| crystal | case | theory | remark | longitudinal sound velocity v_33^D [km s⁻¹] |
|---|---|---|---|---|
| wurtzite GaN co-doped with Sr (12.5% of cation sites) and Ge (12.5% of cation sites) | fully relaxed Ga36Sr6Ge6N48 supercell, one special quasi-random structure | HSE06 | not checked against measurements | 7.22 |
| wurtzite AlN with Mg on 8.33% of the cation sites and O on 8.33% of the anion sites | fully relaxed Al44Mg4N44O4 supercell, one special quasi-random structure | r²SCAN+rVV10 | - | 10.81 |
| Al0.67Sc0.33N (wurtzite), Y content 8.33% of cation sites | (0001) film, -2% epitaxial strain, one Al28Sc16Y4N48 SQS supercell | GGA-PBEsol | not checked against measurements | 8.31 |
| wurtzite Al0.67Sc0.33N co-doped with Mg (8.33% of cation sites) and Hf (8.33% of cation sites) | fully relaxed Al24Sc16Hf4Mg4N48 supercell, one special quasi-random structure | r²SCAN+rVV10 | - | 7.39 |
| wurtzite AlN co-doped with Ca (8.33% of cation sites) and Zr (8.33% of cation sites) | (0001) film, -3% epitaxial strain, one Al40Ca4Zr4N48 SQS supercell | LDA | not checked against measurements | 9.93 |
| wurtzite Ga0.75Sc0.25N with B on 8.33% of the cation sites | stress-free, one quasi-random Ga32Sc12B4N48 cell | LDA | not checked against measurements | 7.41 |
| ZnO (wurtzite), Be content 8.33% of cation sites | fully relaxed Zn44Be4O48 supercell, one special quasi-random structure | LDA | not checked against measurements | 6.77 |
| wurtzite ZnO with Li on 4.17% of the cation sites and Y on 4.17% of the cation sites | stress-free, one quasi-random Zn44Li2Y2O48 cell | LDA | not checked against measurements | 6.27 |
| Al0.67Sc0.33N (wurtzite), La content 8.33% of cation sites | (0001) film, +3% epitaxial strain, one Al28Sc16La4N48 SQS supercell | r²SCAN | not checked against measurements | 7.81 |
| Al0.75Sc0.25N (wurtzite), B content 8.33% of cation sites | (0001) film, -2% epitaxial strain, one Al32Sc12B4N48 SQS supercell | r²SCAN+rVV10 | not checked against measurements | 9.75 |
| cation-deficient wurtzite AlN with 2.08% of cation sites vacant to compensate Si on 6.25% of cation sites | (0001) film, +2% epitaxial strain, one Al44Si3N48 SQS supercell | r²SCAN+rVV10 | not checked against measurements | 10.62 |
| wurtzite Al0.75Sc0.25N co-doped with Ca (4.17% of cation sites) and Si (4.17% of cation sites) | fully relaxed Al32Sc12Si2Ca2N48 supercell, one special quasi-random structure | LDA | - | 9.01 |
| wurtzite GaN with Sc on 41.7% of the cation sites, with the dopants filling whole columns along c | stress-free, Ga28Sc20N48 cell | HSE06 | not checked against measurements | 7.17 |
| AlN (wurtzite), Sc content 8.33% of cation sites | (0001) film, +3% epitaxial strain, one Al44Sc4N48 SQS supercell | GGA-PBEsol | not checked against measurements | 9.44 |
| GaN (wurtzite), Nd content 8.33% of cation sites | fully relaxed Ga44Nd4N48 supercell, one special quasi-random structure | r²SCAN+rVV10 | not checked against measurements | 7.44 |
| GaN (wurtzite), Y content 16.7% of cation sites | (0001) film, -2% epitaxial strain, one Ga40Y8N48 SQS supercell | r²SCAN+rVV10 | not checked against measurements | 7.38 |
| wurtzite GaN with Be on 12.5% of the cation sites and Hf on 12.5% of the cation sites | stress-free, one quasi-random Ga36Be6Hf6N48 cell | GGA-PBEsol | not checked against measurements | 6.76 |
| cation-deficient wurtzite ZnO with 6.25% of cation sites vacant to compensate Al on 12.5% of cation sites | fully relaxed Zn39Al6O48 supercell, one special quasi-random structure | r²SCAN+rVV10 | not checked against measurements | 6.29 |
| wurtzite GaN with Li on 12.5% of the cation sites and Zr on 25% of the cation sites | stress-free, one quasi-random Ga30Zr12Li6N48 cell | GGA-PBEsol | not checked against measurements | 6.11 |
| GaN (wurtzite), Sc content 37.5% of cation sites | fully relaxed Ga30Sc18N48 supercell, one special quasi-random structure | r²SCAN | not checked against measurements | 7.02 |
| ZnO (wurtzite), Mg content 16.7% of cation sites | (0001) film, +2% epitaxial strain, one Zn40Mg8O48 SQS supercell | LDA | not checked against measurements | 6.28 |
| wurtzite GaN with La on 4.17% of the cation sites | stress-free, one quasi-random Ga46La2N48 cell | LDA | not checked against measurements | 7.74 |
| B4 Zn0.67Mg0.33O with 2.08% S occupancy of the anion site | fully relaxed Zn32Mg16O47S supercell, one special quasi-random structure | GGA-PBEsol | not checked against measurements | 6.66 |
| GaN (wurtzite), Sc content 16.7% of cation sites | (0001) film, 0% epitaxial strain, one Ga40Sc8N48 SQS supercell | r²SCAN+rVV10 | not checked against measurements | 7.60 |